{"formula": "ZrF4 in the amorphous phase", "case": "reaction Zr(OCH3)* + 3 F* → Zr vacancy + ZrF3(OCH3)(g) at a top Zr atom (originally bonded to 6 F), surface area of 1.39 nm² per cell", "xc": "ωB97M-V//r2SCAN+rVV10", "remark": "not checked against measurements; one site of one small amorphous model", "etch product desorption energy [eV]": 3.31}
{"formula": "β-ZrF4(100)", "case": "reaction Zr(acnac)3* + F* → Zr vacancy + ZrF(acnac)3(g) (acnac = 4-iminopent-2-en-2-olate) at a top Zr atom (originally bonded to 6 F), 1.54 nm² cell", "xc": "HSE06-D3(BJ)//r2SCAN+rVV10", "remark": "not checked against measurements; a state may be metastable; crowded by its periodic images", "etch product desorption energy [eV]": 3.03}